DFT results

## Cr + Rh system (two neutral atoms in free space), lowest state found, impact parameter b = 0, vs. Ecm
scalar-relativistic CCSD(T) results
remark: not checked against measurements
distance of closest approach (at 10 eV): 1.406 Å
distance of closest approach (at 30 eV): 1.231 Å
distance of closest approach (at 100 eV): 1.010 Å
distance of closest approach (at 300 eV): 0.802 Å
distance of closest approach (at 1000 eV): 0.598 Å
distance of closest approach (at 3000 eV): 0.4159 Å

## Fe + Cd system (two neutral atoms in free space), lowest state found, impact parameter b = 0, vs. Ecm
scalar-relativistic PBE0 results
remark: not checked against measurements
distance of closest approach (at 1000 eV): 0.608 Å
distance of closest approach (at 3000 eV): 0.433 Å

## Mn + Y system (two neutral atoms in free space), lowest state found, impact parameter b = 0, vs. Ecm
scalar-relativistic LDA results
remark: not checked against measurements
distance of closest approach (at 1 eV): 1.597 Å
distance of closest approach (at 3 eV): 1.528 Å
distance of closest approach (at 10 eV): 1.391 Å
distance of closest approach (at 30 eV): 1.219 Å
distance of closest approach (at 100 eV): 0.997 Å
distance of closest approach (at 300 eV): 0.797 Å

## Co + Tl system (two neutral atoms in free space), lowest state found, impact parameter b = 0, vs. Ecm
scalar-relativistic MP2 results
remark: not checked against measurements; lacks spin-orbit coupling, which matters here; far from CCSD(T), as second order isn't enough
distance of closest approach (at 1 eV): 1.922 Å
distance of closest approach (at 3 eV): 1.817 Å
distance of closest approach (at 10 eV): 1.628 Å

## Te + Xe system (two neutral atoms in free space), lowest state found, impact parameter b = 0, vs. Ecm
scalar-relativistic r2SCAN results
remark: not checked against measurements
distance of closest approach (at 1000 eV): 0.750 Å
distance of closest approach (at 3000 eV): 0.537 Å

## As + Lu system (two neutral atoms in free space), lowest state found, impact parameter b = 0, vs. Ecm
scalar-relativistic LDA results
remark: not checked against measurements
distance of closest approach (at 1 eV): 1.830 Å
distance of closest approach (at 3 eV): 1.760 Å
distance of closest approach (at 10 eV): 1.603 Å
distance of closest approach (at 30 eV): 1.386 Å
distance of closest approach (at 100 eV): 1.126 Å
distance of closest approach (at 300 eV): 0.890 Å

## S + Cd system (two neutral atoms in free space), lowest state found, impact parameter b = 0, vs. Ecm
scalar-relativistic LDA results
remark: not checked against measurements
distance of closest approach (at 1000 eV): 0.560 Å
distance of closest approach (at 3000 eV): 0.3814 Å

## Co + Sr system (two neutral atoms in free space), lowest state found, impact parameter b = 0, vs. Ecm
scalar-relativistic LDA results
remark: not checked against measurements
distance of closest approach (at 1 eV): 1.617 Å
distance of closest approach (at 3 eV): 1.540 Å
distance of closest approach (at 10 eV): 1.401 Å
distance of closest approach (at 30 eV): 1.224 Å
distance of closest approach (at 100 eV): 0.997 Å
distance of closest approach (at 300 eV): 0.796 Å

## Ne + Kr system (two neutral atoms in free space), lowest state found, impact parameter b = 0, vs. Ecm
scalar-relativistic MP2 results
remark: the same calculation in r2SCAN missed its lab check on noble gases' repulsion below 80 eV
distance of closest approach (at 1 eV): 2.206 Å
distance of closest approach (at 3 eV): 1.913 Å
distance of closest approach (at 10 eV): 1.569 Å
distance of closest approach (at 30 eV): 1.219 Å
distance of closest approach (at 100 eV): 0.898 Å
distance of closest approach (at 300 eV): 0.676 Å

## F + Se system (two neutral atoms in free space), lowest state found, impact parameter b = 0, vs. Ecm
scalar-relativistic r2SCAN results
remark: not checked against measurements
distance of closest approach (at 1 eV): 1.354 Å
distance of closest approach (at 3 eV): 1.303 Å
distance of closest approach (at 10 eV): 1.192 Å
distance of closest approach (at 30 eV): 1.040 Å
distance of closest approach (at 100 eV): 0.841 Å
distance of closest approach (at 300 eV): 0.636 Å

## Ge + Ta system (two neutral atoms in free space), lowest state found, impact parameter b = 0, vs. Ecm
scalar-relativistic ωB97M-V results
remark: not checked against measurements
distance of closest approach (at 300 eV): 0.888 Å
distance of closest approach (at 1000 eV): 0.663 Å
distance of closest approach (at 3000 eV): 0.4875 Å

## Cu + Cd system (two neutral atoms in free space), lowest state found, impact parameter b = 0, vs. Ecm
scalar-relativistic LDA results
remark: not checked against measurements
distance of closest approach (at 1000 eV): 0.617 Å
distance of closest approach (at 3000 eV): 0.4462 Å

## an isolated pair of neutral Xe and Au atoms, lowest electronic state found, head-on collision, by centre-of-mass energy
scalar-relativistic CCSD(T) results
remark: not checked against measurements; less sure, as one determinant describes the pair poorly
distance of closest approach (at 1000 eV): 0.780 Å

## an isolated pair of neutral K and Cr atoms, lowest electronic state found, head-on collision, by centre-of-mass energy
scalar-relativistic r2SCAN results
remark: not checked against measurements
distance of closest approach (at 1 eV): 2.165 Å
distance of closest approach (at 3 eV): 1.859 Å
distance of closest approach (at 10 eV): 1.524 Å
distance of closest approach (at 30 eV): 1.235 Å
distance of closest approach (at 100 eV): 0.931 Å
distance of closest approach (at 300 eV): 0.703 Å

## H + Zn system (two neutral atoms in free space), lowest state found, impact parameter b = 0, vs. Ecm
scalar-relativistic PBE0 results
remark: not checked against measurements
distance of closest approach (at 1 eV): 1.152 Å
distance of closest approach (at 3 eV): 1.037 Å
distance of closest approach (at 10 eV): 0.846 Å
distance of closest approach (at 30 eV): 0.636 Å
distance of closest approach (at 100 eV): 0.428 Å
distance of closest approach (at 300 eV): 0.2841 Å

## an isolated pair of neutral Mg and Sr atoms, lowest electronic state found, head-on collision, by centre-of-mass energy
scalar-relativistic r2SCAN results
remark: not checked against measurements
distance of closest approach (at 1 eV): 2.727 Å
distance of closest approach (at 3 eV): 2.235 Å
distance of closest approach (at 10 eV): 1.702 Å
distance of closest approach (at 30 eV): 1.348 Å
distance of closest approach (at 100 eV): 0.993 Å
distance of closest approach (at 300 eV): 0.717 Å

## an isolated pair of neutral O and Os atoms, lowest electronic state found, head-on collision, by centre-of-mass energy
scalar-relativistic Hartree-Fock results
remark: not checked against measurements; lacks spin-orbit coupling, which matters here
distance of closest approach (at 1 eV): 1.444 Å
distance of closest approach (at 3 eV): 1.387 Å
distance of closest approach (at 10 eV): 1.238 Å
distance of closest approach (at 30 eV): 1.075 Å
distance of closest approach (at 100 eV): 0.869 Å

## an isolated pair of neutral He and Se atoms, lowest electronic state found, head-on collision, by centre-of-mass energy
scalar-relativistic CCSD(T) results
remark: not checked against measurements
distance of closest approach (at 1 eV): 1.926 Å
distance of closest approach (at 3 eV): 1.341 Å
distance of closest approach (at 10 eV): 1.036 Å
distance of closest approach (at 30 eV): 0.818 Å
distance of closest approach (at 100 eV): 0.593 Å
distance of closest approach (at 300 eV): 0.3943 Å

## Mg + Br system (two neutral atoms in free space), lowest state found, impact parameter b = 0, vs. Ecm
scalar-relativistic PBE0 results
remark: not checked against measurements
distance of closest approach (at 3000 eV): 0.312 Å

## Ti + Hg system (two neutral atoms in free space), lowest state found, impact parameter b = 0, vs. Ecm
scalar-relativistic r2SCAN results
remark: not checked against measurements
distance of closest approach (at 300 eV): 0.876 Å
distance of closest approach (at 1000 eV): 0.646 Å
distance of closest approach (at 3000 eV): 0.4594 Å

## B + I system (two neutral atoms in free space), lowest state found, impact parameter b = 0, vs. Ecm
scalar-relativistic CCSD(T) results
remark: not checked against measurements
distance of closest approach (at 1000 eV): 0.4108 Å
distance of closest approach (at 3000 eV): 0.2578 Å

## an isolated pair of neutral Mo and I atoms, lowest electronic state found, head-on collision, by centre-of-mass energy
scalar-relativistic CCSD(T) results
remark: not checked against measurements
distance of closest approach (at 1 eV): 2.049 Å
distance of closest approach (at 3 eV): 1.961 Å
distance of closest approach (at 10 eV): 1.782 Å
distance of closest approach (at 30 eV): 1.547 Å
distance of closest approach (at 100 eV): 1.249 Å
distance of closest approach (at 300 eV): 0.973 Å

## Ru + Au system (two neutral atoms in free space), lowest state found, impact parameter b = 0, vs. Ecm
scalar-relativistic LDA results
remark: not checked against measurements
distance of closest approach (at 1000 eV): 0.737 Å
distance of closest approach (at 3000 eV): 0.541 Å

## F + Cd system (two neutral atoms in free space), lowest state found, impact parameter b = 0, vs. Ecm
scalar-relativistic Hartree-Fock results
remark: not checked against measurements
distance of closest approach (at 1 eV): 1.608 Å
distance of closest approach (at 3 eV): 1.526 Å
distance of closest approach (at 10 eV): 1.371 Å
distance of closest approach (at 30 eV): 1.176 Å
distance of closest approach (at 100 eV): 0.917 Å
distance of closest approach (at 300 eV): 0.688 Å

## an isolated pair of neutral Cu and Sr atoms, lowest electronic state found, head-on collision, by centre-of-mass energy
scalar-relativistic MP2 results
remark: not checked against measurements; less sure, as one determinant describes the pair poorly
distance of closest approach (at 30 eV): 1.299 Å
distance of closest approach (at 100 eV): 1.030 Å

## P + Ni system (two neutral atoms in free space), lowest state found, impact parameter b = 0, vs. Ecm
scalar-relativistic LDA results
remark: not checked against measurements
distance of closest approach (at 1000 eV): 0.4646 Å
distance of closest approach (at 3000 eV): 0.3112 Å

## B + Si system (two neutral atoms in free space), lowest state found, impact parameter b = 0, vs. Ecm
scalar-relativistic ωB97M-V results
remark: not checked against measurements
distance of closest approach (at 1000 eV): 0.2683 Å
distance of closest approach (at 3000 eV): 0.1447 Å

## Al + Sb system (two neutral atoms in free space), lowest state found, impact parameter b = 0, vs. Ecm
scalar-relativistic MP2 results
remark: not checked against measurements
distance of closest approach (at 1 eV): 1.907 Å
distance of closest approach (at 3 eV): 1.793 Å
distance of closest approach (at 10 eV): 1.578 Å
distance of closest approach (at 30 eV): 1.314 Å
distance of closest approach (at 100 eV): 1.019 Å
distance of closest approach (at 300 eV): 0.786 Å

## K + Ti system (two neutral atoms in free space), lowest state found, impact parameter b = 0, vs. Ecm
scalar-relativistic PBE0 results
remark: not checked against measurements
distance of closest approach (at 1000 eV): 0.4788 Å
distance of closest approach (at 3000 eV): 0.3156 Å

## Cd + Tl system (two neutral atoms in free space), lowest state found, impact parameter b = 0, vs. Ecm
scalar-relativistic LDA results
remark: not checked against measurements
distance of closest approach (at 300 eV): 1.020 Å
distance of closest approach (at 1000 eV): 0.763 Å
distance of closest approach (at 3000 eV): 0.561 Å

## an isolated pair of neutral Zn and Xe atoms, lowest electronic state found, head-on collision, by centre-of-mass energy
scalar-relativistic Hartree-Fock results
remark: not checked against measurements
distance of closest approach (at 1 eV): 2.771 Å
distance of closest approach (at 3 eV): 2.269 Å
distance of closest approach (at 10 eV): 1.808 Å
distance of closest approach (at 30 eV): 1.462 Å
distance of closest approach (at 100 eV): 1.137 Å
distance of closest approach (at 300 eV): 0.892 Å

## O + V system (two neutral atoms in free space), lowest state found, impact parameter b = 0, vs. Ecm
scalar-relativistic LDA results
remark: not checked against measurements
distance of closest approach (at 1 eV): 1.146 Å
distance of closest approach (at 3 eV): 1.117 Å
distance of closest approach (at 10 eV): 1.037 Å
distance of closest approach (at 30 eV): 0.904 Å
distance of closest approach (at 100 eV): 0.721 Å
distance of closest approach (at 300 eV): 0.552 Å